Computed values

PET-MAD-S 1.6 (machine-learned potential) gives GaBIn₂P₄ (P4̄m2) (superlattice with a 2 + 2 repeat) a cell volume per atom of 20.3 Å³/atom.